Simulation summary

[r²SCAN] a-In-Ga-O (cation ratio In:Ga = 3:1), In atom (bonded to 5 O; 3.41 Å from the defect) at interstitial H (charge -1; as a hydroxyl; nearest metals Ga at 2.3 Å, In at 2.4 Å, Ga at 2.6 Å, In at 2.6 Å and In at 3.4 Å) (remark: such values missed their lab check, which had only other elements; a learned potential made the glass; it may ionize in a larger cell; metals trap two of the electrons, and in HSE06 such forms are almost never as stable as charge +1): C_Q(¹¹⁵In) = -290 MHz, quadrupolar asymmetry = 0.77
[r2SCAN with semicore states] a-In-Zn-O (cation ratio In:Zn = 5:1), In atom (bonded to 5 O at 2.04 to 2.18 Å), defect-free, melt-quenched sample 5 (remark: such values missed their lab check, which had only other elements; a learned potential made the glass): C_Q(¹¹⁵In) = 186 MHz
[r2SCAN with semicore states] amorphous InGaZnO_x (In/Ga/Zn molar ratio 10/1/1), In atom (bonded to 6 O at 2.06 to 2.29 Å) (the lower in coupling of 2 such), defect-free, melt-quenched sample 5 (remark: such values missed their lab check, which had only other elements; a learned potential made the glass): C_Q(¹¹⁵In) = -208 MHz
[LAK on r2SCAN geometries] amorphous InGaZnO_x (In/Ga/Zn molar ratio 5/1/6), In atom (neighbours O at 2.10, 2.17, 2.17 and 2.39 Å; H at 1.79 Å; nearest metal Zn at 3.02 Å; 1.79 Å from the defect) at an O vacancy with one H 2.7 Å away (charge -1; as H on metal; the missing O was bonded to 2 In and 2 Zn; the metals nearest to the vacant site are In at 1.7 Å, Zn at 1.9 Å, In at 2.0 Å, Zn at 2.7 Å and Ga at 3.6 Å) (remark: such values missed their lab check, which had only other elements; a learned potential made the glass; it may ionize in a larger cell; metals trap two of the electrons, and in HSE06 such forms are almost never as stable as charge +1): C_Q(¹¹⁵In) = -331 MHz, quadrupolar asymmetry = 0.19
[r²SCAN] amorphous In-Ga-Zn oxide (In:Ga:Zn = 2:3:1), In atom (bonded to 5 O; 3.39 Å from the defect) at interstitial H (charge -1; as H on metal; nearest metals In at 1.9 Å, In at 2.0 Å, Ga at 3.0 Å, Ga at 3.2 Å and In at 3.4 Å) (remark: such values missed their lab check, which had only other elements; a learned potential made the glass; the structure isn't a minimum in HSE06; usually not the lowest form at this charge): C_Q(¹¹⁵In) = 211 MHz, quadrupolar asymmetry = 0.77
[HSE06 on r2SCAN geometries] a-In-Zn-O (cation ratio In:Zn = 2:1), In atom (bonded to 4 O; 3.56 Å from the defect) at an O vacancy holding one H (charge +1; as H on metal; the missing O was bonded to 4 In; nearest metals In at 1.9 Å, In at 2.4 Å, In at 2.4 Å, In at 2.8 Å and Zn at 3.5 Å) (remark: such values missed their lab check, which had only other elements; a learned potential made the glass): C_Q(¹¹⁵In) = 387 MHz
[r²SCAN] amorphous InGaZnO₄ generated with a cooling rate of 3 K/ps, In atom (bonded to 6 O; 3.01 Å from the defect) at interstitial H (charge +1; as a hydroxyl; nearest metals Zn at 2.3 Å, Zn at 2.4 Å, Zn at 2.5 Å, Ga at 2.6 Å and In at 2.9 Å) (remark: such values missed their lab check, which had only other elements; a learned potential made the glass; includes a lasting rearrangement of the glass): C_Q(¹¹⁵In) = 179 MHz, quadrupolar asymmetry = 0.74
[HSE06 on r2SCAN geometries] a-In-Ga-O (cation ratio In:Ga = 2:1), In atom (neighbours O at 2.11, 2.13, 2.15, 2.24, 2.25 and 2.39 Å; nearest metal In at 3.35 Å; 3.11 Å from the defect) at interstitial H (charge +1; as a hydroxyl; nearest metals Ga at 2.4 Å, In at 2.6 Å, Ga at 2.9 Å, In at 2.9 Å and In at 3.1 Å) (remark: such values missed their lab check, which had only other elements; a learned potential made the glass): C_Q(¹¹⁵In) = 206 MHz, quadrupolar asymmetry = 0.47